Calculations on the Bi<sub>2</sub>GaIn (110) surface (space group I-42d) (film thickness 9.2 Å) with r2SCAN+rVV10 yield a theoretical lowest direct bandgap of 0.373 eV. With HSE06, we obtain for cadmium metastannate (CdSnO<sub>3</sub>) (space group P2<sub>1</sub>/m) a theoretical largest gap near E<sub>F</sub> of 2.435 eV and a theoretical HOMO-LUMO gap of 2.435 eV. In experiments on CdSnO3 (perovskite), the band gap is 3.0 eV. Calculations on a Vac<sub>O</sub><sup>0</sup> center in C<sub>2</sub>NOZr<sub>4</sub> (space group R-3m) (pure-element reservoirs, 32-atom supercell) with LDA (remark: doubtful: it includes the strain energy of another functional's geometry) yield a formation energy of 5.49 eV. With PET-OMat-S (machine-learned potential), we obtain for a Vac<sub>Bi</sub><sup>0</sup> center in BiTi<sub>3</sub> (space group Pm-3n) (Ti-rich environment, 32 atoms per supercell) a formation energy of 2.65 eV.